Computed values

## free-standing Hf0.5Zr0.5O2 slab (parent phase: polar orthorhombic Pca21, orientation: (010), cation layers: 6), polar c axis, layer-by-layer Hf/Zr ordering, 3 adsorbed H2O per face per 27 Å² surface unit cell
r²SCAN+rVV10 results
remark: not checked against measurements; some molecules are loosely bound and turn easily; sensitive to the arrangement of H
mean cation–O bond length for 4-coordinate O on the higher-vacuum-level side: 2.17 Å
average net Bader charge of O with 4 cation neighbors at the face with the higher E_vac: -1.34 e
average bond length of 1-fold cation-coordinated OH at the termination with the higher vacuum level: 2.02 Å
mean Bader charge on OH coordinated to 1 cation on the higher-vacuum-level side: -0.66 e
mean d(cation–OH) for OH bonded to 2 cations on the face with higher E_vac: 2.15 Å
atoms-in-molecules (AIM) charge averaged over OH species bonded to 2 cations on the face with the higher-lying vacuum level: -0.68 e